{"compound": "interstitial H at the (101) twin boundary in MnP-type NiSi", "system": "1.98 solute atoms per nm²", "method": "r2SCAN meta-GGA", "remark": "a lower structure may exist", "shortest H-Ni contact [angstrom]": 1.64, "shortest H-Si contact [angstrom]": 2.12, "Bader charge on the hydrogen solute [e]": -0.24, "additional expansion perpendicular to the boundary plane vs. the clean boundary [angstrom]": 0.05}
{"compound": "trigonal Ni2Al3", "space_group": "No. 164", "system": "interstitial H diffusion, H adjacent to 3 Ni and 2 Al at the highest saddle for diffusion parallel to the (001) plane", "method": "r2SCAN meta-GGA", "nearest H–Ni separation [angstrom]": 1.65, "nearest H–Al separation [angstrom]": 1.73, "distance from H to the nearest ideal Al lattice site [angstrom]": 1.43, "jump length of H [angstrom]": 1.07}